First-principles data

1. Ca₂Si₅N₈ (Cc): r²SCAN optical dielectric constant 4.06, frequency of the lowest-lying optical mode 100 cm⁻¹, maximum zone-center phonon frequency with LO-TO splitting 1135 cm⁻¹, inverse effective dielectric constant (1/ε∞ − 1/ε_0) 0.1541
2. Ti₄Zn₃Al (Pmmm): GGA-PBEsol modulus of elasticity in shear 48 GPa, Young modulus 126 GPa